Computed values

crystal	method	d_reactant(Li-C), leaving ligand [Å]	sum of Wiberg-Mayer bond orders to the leaving ligand	relaxed force constant of the bond that breaks [N/m]	total Bader charge of the departing ligand in the reactant complex [e]	electronic dissociation energy with fragments kept at their geometries in the reactant [kJ mol⁻¹]
gas-phase reaction LiMe → Li + Me	PBE0-D3(BJ)	1.960	0.46	113	-0.89	232